Simulation summary

At the r2SCAN level, ScYCs2Se4 (P-3m1, No. 164) shows an elastic constant C13 of 22.61 GPa, an elastic constant C33 of 81.07 GPa, an elastic constant C44 of 23.59 GPa, a Poisson's ratio (Hill average) of 0.251, a longitudinal speed of sound in a polycrystal of 3.869 km/s and a transverse speed of sound in a polycrystal of 2.231 km/s.
According to r2SCAN, Mo5Nb2 (C2/m, No. 12) has a volume of 16.2 Å³/atom.
According to r2SCAN, Cu2Hf (I4/mmm, No. 139) has a density of 11.44 g/cm³, a mean distance to the nearest neighbour of 2.629 Å, a lattice constant a of 3.254 Å, a lattice constant c of 8.381 Å and a mean distance from the Cu site to its 10 nearest neighbours of 2.704 Å.
At the PBEsol level, NiZrGe (Pnma, No. 62) (+2% [010] uniaxial strain) shows a density of states within about 0.4 eV of the Fermi level of 0.526 states/eV per atom, an energy relative to the unstrained cell of 3.423 meV/atom and a uniaxial stress, positive in tension of 3.468 GPa.